Computed values

When germanium-site beryllium (BeGe) in D019 Mn3Ge (1/6 substitution) is calculated with r²SCAN+rVV10, the average DOS within approximately ±0.4 eV of the Fermi level is 0.660 states/eV per atom, the spin polarisation near the Fermi level is -33.05 %, the net magnetic moment of the simulation cell (spin only) is 59.63 Bohr magnetons and the highest spin magnetic moment among all atomic sites is 3.432 Bohr magnetons.
We ran BEEF-vdW on La2ZnCd2Ga2 in No. 8 (remark: doubtful: it includes the strain energy of another functional's geometry) and found that its enthalpy of formation is -0.42 eV per atom.
We ran SevenNet-l3i5 (machine-learned potential) on RhCo3Ni2 in No. 156 and found that its bulk modulus B_0 is 217 GPa.
When iridium-site rhodium (RhIr) in Ti2CrIr in No. 225 (1/8 substitution) is calculated with PBEsol+DMFT, the largest persistent d-electron local moment in the paramagnet is 0.674 Bohr magnetons and the largest instantaneous d-shell magnetic moment is 2.059 Bohr magnetons.
When a film with its surfaces parallel to the (100) planes of In8Al (~10 Å thick, outermost In replaced by Pb) is calculated with DFT-PBEsol, the work function Φ is 3.77 eV.
When the (100) facet of Cs2RuO2Cl4 in No. 139 (3.6 Å thick layer) is calculated with HISS+SOC, the EA is 4.15 eV.
We ran vdW-DF-C09 on germanium-site platinum (PtGe) in post-perovskite MgGeO3 (1/6 substitution) (remark: doubtful: it includes the strain energy of another functional's geometry) and found that its energy of substitution is 2.93 eV.
We ran r²SCAN+D3(BJ) on gold-site zinc (Zn_Au) in A15 V3Au (1/8 substitution) and found that its energy of substitution is -0.05 eV.
When Nb8W2Mo in C2/m is calculated with MACE-MPA-0 (machine-learned potential), the isotropic shear modulus μ (Hill approximation) is 37.73 GPa, the E_VRH is 106.9 GPa, the isotropic Poisson ratio (VRH) is 0.417, the polycrystalline P-wave velocity is 5.042 km/s, the transverse acoustic velocity v_T in polycrystalline form is 1.905 km/s and the Θ_D (elastic) is 247.8 K.
We ran SevenNet-l3i5 (machine-learned potential) on neutral antisite germanium on the tin sublattice (GeSn) (site 1 of 2) in Ge2Si5C5Sn2 in No. 160 (vs. pure elements, 42 atoms/cell) and found that its E_f is -1.09 eV.
When the (10-10) facet of La3Rh2PtSn3 in No. 189 (12.9 Å thick layer) is calculated with vdW-DF2, the computed bandgap is 0.00 eV.
We ran hybrid DFT (HSE06) on the (010) facet of MgVO3 in No. 63 (10.1 Å thick layer) and found that its highest spin magnetic moment among all atomic sites is 0.785 Bohr magnetons.